Computed values

Compound	Symmetry	Case	Theory	Remark	Result
AuAs2F12	P-1, #2	Cl dopant on a F site (site 5 of 6), 1 in 24	SevenNet-0 (machine-learned potential)	doubtful: it includes the strain energy of another functional's geometry	substitutional energy 1.47 eV
YIrPtSi2(100) slab	P4/nmm, #129	4.1 Å film	HSE06 hybrid DFT	-	mean density of states in a window of roughly ±0.2 eV centred on EF 0.622 states/eV per atom
TaRh4Al5(110) slab	P4/mmm, #123	8.3 Å film	SG4	doubtful: it includes the strain energy of another functional's geometry	specific surface energy 2.22 J/m²
CsCrSe2	R-3m	(11-20) surface, 5.8 Å film	r2SCAN+rVV10	-	E_vac − EF 3.32 eV
PbSe2 (lead diselenide)	I4/mcm, #140	Zr dopant on a Pb site, 1 in 8	r2SCAN meta-GGA	-	lattice constant a 6.431 Å; unit-cell parameter c 7.671 Å; avg. dopant–NN distance (8 neighbors) 2.847 Å; lattice volume change on a per-atom basis -3.097 %
PdSe6I2	P-1, #2	atomically thin sheet, 1 layer	rVV10	doubtful: it relaxed to a cell whose proportions differ from the given one's by over 8%	calculated electronic band gap 0.91 eV
CrS2	P-3m1	-	SCAN+rVV10	-	mean density of states in a window of roughly ±0.4 eV centred on EF 0.851 states/eV per atom
Ta2W3Al6	Amm2, #38	-	PET-OMAD-S (machine-learned potential)	-	ΔHf -0.04 eV atom⁻¹
Rb2PdCl3I(110) slab	Amm2, #38	4.1 Å film	WC	-	electron affinity (EA) 3.70 eV
HfTiTa2Ge2	I4mm	Nb substituting for Ta, 1 in 10	GGA-PBEsol	-	substitutional energy -0.17 eV
GaSn2Bi(110) slab	I-42d, #122	6.8 Å film	GGA-PBEsol	-	calculated electronic band gap 0.00 eV
SrThCl6(10-10) slab	R-3, #148	7.8 Å film	SOGGA	-	calculated Eg^dir 4.155 eV
Fe5PtPd3Ni	P4mm	(110) surface, 5.6 Å film	GGA-PBEsol	-	net spin moment 1.72 Bohr magnetons per atom
SnZrCl6	R-3	-	HSE06 hybrid DFT	-	calculated widest band gap in the vicinity of the Fermi level 3.246 eV; calculated E_LUMO − E_HOMO 3.246 eV
CuCoAs	P4/nmm, #129	neutral Co on the Cu site, 24-atom cell, from the pure elements	PET-OMat-S (machine-learned potential)	-	E_f 0.11 eV
GaAl3N2P2	P3m1	-	HSE06 hybrid DFT	-	calculated E_LUMO − E_HOMO 0.051 eV